First-principles data

(NO₂)OsF₆ (No. 65) by r2SCAN+rVV10 → magnetization M 0.00 μ_B/atom
Sc₂AlGe₂ (No. 12) by r²SCAN → CIE 1976 lightness 77, a* 0.00, b* 1, colour coordinate C* (CIELAB) 1
Zr₃Zn (No. 123) by r²SCAN → shortest Zr–Zn distance 2.91 Å, distance between nearest zirconium atoms 3.18 Å
MgFe₆P₄ (No. 187) by r²SCAN → formation energy per atom -0.38 eV per atom
CrW₃(PO₄)₆ (No. 1) by r2SCAN+U → distance to the convex hull 4 meV per atom, crystallographic density Dx 4.21 g/cm3
Ca₂AgGe (No. 225) by r²SCAN → CIE 1976 lightness 78, a* 3, b* -1, colour coordinate C* (CIELAB) 3
Ba₂V₂O₇ (No. 2) by r²SCAN → B/G 2.21, longitudinal wave speed cL 4.10 km s⁻¹, transverse elastic wave velocity vt 2.18 km s⁻¹, average sound speed v_avg 2.43 km s⁻¹, T_Debye 285 K, amorphous limit of the lattice thermal conductivity 0.73 W/(m K)
Mn₃Ge₂ (No. 166) by r²SCAN → d ln M/d ln V 1.31, hydrostatic bulk modulus 71.8 GPa
BaSr₂CaSb₂O (No. 107) by r2SCAN+rVV10 → energy offset between the first and second valence bands 0.00 eV
C12H6O4·2H2O (P-1) by r2SCAN+rVV10 shifted to the HSE06 gap → long-wavelength refractive index 1.89, high-frequency relative permittivity 3.59, refractive index n (λ = 589 nm) 2.02, long-wavelength refractive-index anisotropy 0.855, refractive-index anisotropy at 589 nm 1.087, E_onset (direct absorption, α = 1/μm) 3.66 eV
La₂Fe₂S₅ (No. 36) by r²SCAN → bulk modulus K 78 GPa
Rh2PtGa2 (P-3m1) by r²SCAN → EFG tensor eigenvalue Vzz for Rh -0.83 ×10²¹ V/m², ηQ(Rh) 0.00, EFG tensor eigenvalue Vzz for Ga 1.58 ×10²¹ V/m², ηQ(Ga) 0.00, Ga NQCC (absolute value) 6.52 MHz, highest pure quadrupole resonance frequency of gallium 3.26 MHz
Au₈Ga₂Si (No. 12) by r²SCAN → imaginary part of the interband dielectric function at 0.5 eV 110, imaginary part of the interband dielectric function at 0.75 eV 71, imaginary part of the interband dielectric function at 1 eV 58, imaginary part of the interband dielectric function at 1.25 eV 42, imaginary part of the interband dielectric function at 1.5 eV 38, imaginary part of the interband dielectric function at 2 eV 22
Ti₂Au₆Zn (No. 12) by r²SCAN → 3d orbital population per Ti atom (occupied states) 2.9, band center ε_3d − EF of occupied Ti states -2.17 eV, 5d orbital population per Au atom (occupied states) 9.6, band center ε_5d − EF of occupied Au states -5.06 eV, 3d orbital population per Zn atom (occupied states) 10, band center ε_3d − EF of occupied Zn states -7.62 eV
EuBi₂O₄I (No. 123) by r²SCAN → n-type DOS effective mass 9.5 mₑ, effective density of states in the conduction band at 300 K 7.4e+20 cm^-3, gap to the next-higher conduction band in the same spin channel 1.14 eV, hole effective mass 0.95 mₑ, effective hole mass for density of states calculations 3.7 mₑ, valence-band effective DOS at 300 K 1.8e+20 cm^-3
C14H16FN5O3 (P-1) by r2SCAN+rVV10 → mean Bader basin volume V_Bader of C 8.6 Å³, mean Bader basin volume V_Bader of H 5.2 Å³, mean Bader basin volume V_Bader of O 14.8 Å³, mean Bader basin volume V_Bader of N 13.2 Å³, mean Bader basin volume V_Bader of F 15.4 Å³